Computed values

crystal	space group	functional	result
Sr3Pd4In7	C2/m	r²SCAN	states at the Fermi level per eV per atom of its element (Sr 4d) 0.35; states at the Fermi level per eV per atom of its element (Pd 4d) 0.18; states at the Fermi level per eV per atom of its element (In 5s) 0.045; states at the Fermi level per eV per atom of its element (In 5p) 0.41
Ba2Pd5Zn12	R-3m	r²SCAN	states at the Fermi level per eV per atom of its element (Ba 5d) 0.88; states at the Fermi level per eV per atom of its element (Pd 4d) 0.21; states at the Fermi level per eV per atom of its element (Zn 3d) 0.008
Ni₃Ge	I4/mmm, tetragonal	r²SCAN	states at the Fermi level per eV per atom of its element (Ni 3d) 0.58; states at the Fermi level per eV per atom of its element (Ge 4s) 0.036; states at the Fermi level per eV per atom of its element (Ge 4p) 0.22
MgRhP	Pnma, orthorhombic	r²SCAN	states at the Fermi level per eV per atom of its element (Rh 4d) 0.55; states at the Fermi level per eV per atom of its element (P 3p) 0.42
Hf₆C₄As	Cmcm, orthorhombic	r²SCAN	states at the Fermi level per eV per atom of its element (Hf 5d) 0.24; states at the Fermi level per eV per atom of its element (C 2p) 0.044; states at the Fermi level per eV per atom of its element (As 4s) 0.001; states at the Fermi level per eV per atom of its element (As 4p) 0.030
YSnTe	P4/nmm	r²SCAN+rVV10	states at the Fermi level per eV per atom of its element (Y 4d) 0.50; states at the Fermi level per eV per atom of its element (Sn 5s) 0.046; states at the Fermi level per eV per atom of its element (Sn 5p) 0.55; states at the Fermi level per eV per atom of its element (Te 5s) 0.005; states at the Fermi level per eV per atom of its element (Te 5p) 0.24
BaZnSb₂	Pnma, orthorhombic	r²SCAN+rVV10	states at the Fermi level per eV per atom of its element (Ba 5d) 0.11; states at the Fermi level per eV per atom of its element (Zn 3d) 0.001; states at the Fermi level per eV per atom of its element (Sb 5s) 0.002; states at the Fermi level per eV per atom of its element (Sb 5p) 0.078
NdAuAs₂	Pnma, orthorhombic	r²SCAN	states at the Fermi level per eV per atom of its element (Nd 5d) 0.089; states at the Fermi level per eV per atom of its element (Au 5d) 0.036; states at the Fermi level per eV per atom of its element (As 4s) 0.014; states at the Fermi level per eV per atom of its element (As 4p) 0.14
Ta₃V₇Si₆	P6̄2m, hexagonal	r²SCAN	states at the Fermi level per eV per atom of its element (Ta 5d) 0.48; states at the Fermi level per eV per atom of its element (V 3d) 0.89; states at the Fermi level per eV per atom of its element (Si 3p) 0.063
Cu₅Al₂Te₇	C2, monoclinic	r²SCAN+rVV10	states at the Fermi level per eV per atom of its element (Cu 3d) 0.41; states at the Fermi level per eV per atom of its element (Al 3p) 0.073; states at the Fermi level per eV per atom of its element (Te 5s) 0.011; states at the Fermi level per eV per atom of its element (Te 5p) 0.67
Fe₂As₃	R3̄c, rhombohedral	r²SCAN	states at the Fermi level per eV per atom of its element (Fe 3d) 0.21; states at the Fermi level per eV per atom of its element (As 4s) 0.007; states at the Fermi level per eV per atom of its element (As 4p) 0.065
YbMgF₄	C2/c, monoclinic	r²SCAN	states at the Fermi level per eV per atom of its element (Yb 5d) 0.003; states at the Fermi level per eV per atom of its element (Yb 4f) 1.49; states at the Fermi level per eV per atom of its element (F 2p) 0.002
HfVAu4	P4/mmm	r²SCAN	states at the Fermi level per eV per atom of its element (Hf 5d) 0.72; states at the Fermi level per eV per atom of its element (V 3d) 0.73; states at the Fermi level per eV per atom of its element (Au 5d) 0.070
TlCuPaTe4	P21/m	r²SCAN+rVV10	states at the Fermi level per eV per atom of its element (Te 5p) 0.078
La2MgNiBi	P4/mmm	r²SCAN+rVV10	states at the Fermi level per eV per atom of its element (La 5d) 0.76; states at the Fermi level per eV per atom of its element (La 4f) 0.094; states at the Fermi level per eV per atom of its element (Ni 3d) 0.13; states at the Fermi level per eV per atom of its element (Bi 6s) 0.006; states at the Fermi level per eV per atom of its element (Bi 6p) 0.10
V₂ZnC	R3m, rhombohedral	r²SCAN	states at the Fermi level per eV per atom of its element (V 3d) 0.79; states at the Fermi level per eV per atom of its element (Zn 3d) 0.012; states at the Fermi level per eV per atom of its element (C 2p) 0.018
Mg3NiIn3Ge2	P-62m	r²SCAN	states at the Fermi level per eV per atom of its element (Ni 3d) 0.12; states at the Fermi level per eV per atom of its element (In 5s) 0.041; states at the Fermi level per eV per atom of its element (In 5p) 0.13; states at the Fermi level per eV per atom of its element (Ge 4s) 0.018; states at the Fermi level per eV per atom of its element (Ge 4p) 0.36
TiPd2In2	Pmmn	r²SCAN	states at the Fermi level per eV per atom of its element (Ti 3d) 1.24; states at the Fermi level per eV per atom of its element (Pd 4d) 0.19; states at the Fermi level per eV per atom of its element (In 5s) 0.030; states at the Fermi level per eV per atom of its element (In 5p) 0.28
Ta₂Tc	I4/mmm, tetragonal	r²SCAN	states at the Fermi level per eV per atom of its element (Ta 5d) 0.30; states at the Fermi level per eV per atom of its element (Tc 4d) 0.18
Zr3Co2Ga4	C2/m	r²SCAN	states at the Fermi level per eV per atom of its element (Zr 4d) 0.67; states at the Fermi level per eV per atom of its element (Co 3d) 0.56; states at the Fermi level per eV per atom of its element (Ga 4s) 0.011; states at the Fermi level per eV per atom of its element (Ga 4p) 0.16
Pd₆PtAu₅	Immm, orthorhombic	r²SCAN	states at the Fermi level per eV per atom of its element (Pd 4d) 1.15; states at the Fermi level per eV per atom of its element (Pt 5d) 1.81; states at the Fermi level per eV per atom of its element (Au 5d) 0.22
Hf4InGaP2	P-6m2	r²SCAN	states at the Fermi level per eV per atom of its element (Hf 5d) 0.50; states at the Fermi level per eV per atom of its element (In 5s) 0.008; states at the Fermi level per eV per atom of its element (In 5p) 0.13; states at the Fermi level per eV per atom of its element (Ga 4s) 0.014; states at the Fermi level per eV per atom of its element (Ga 4p) 0.25; states at the Fermi level per eV per atom of its element (P 3p) 0.031
Sc4CoPt3	Pmmm	r²SCAN	states at the Fermi level per eV per atom of its element (Sc 3d) 0.28; states at the Fermi level per eV per atom of its element (Co 3d) 0.092; states at the Fermi level per eV per atom of its element (Pt 5d) 0.14
MgCoRhAl	F-43m	r²SCAN	states at the Fermi level per eV per atom of its element (Co 3d) 0.40; states at the Fermi level per eV per atom of its element (Rh 4d) 0.20; states at the Fermi level per eV per atom of its element (Al 3p) 0.26